SrBiO2Cl in Cmcm was studied in r2SCAN+rVV10, where its total magnetic moment per atom equals 0.00 Bohr magnetons per atom.
Within r²SCAN, zuktamrurite (FeP2) is found to have a total magnetic moment per atom of 0.00 Bohr magnetons per atom.
Within HSE, Zn2TeSe in I-42d, No. 122 is found to have a total magnetic moment per atom of 0.00 Bohr magnetons per atom.
Within r2SCAN+U, K2WO4 in C2/m, No. 12 is found to have a total magnetic moment per atom of 0.00 Bohr magnetons per atom.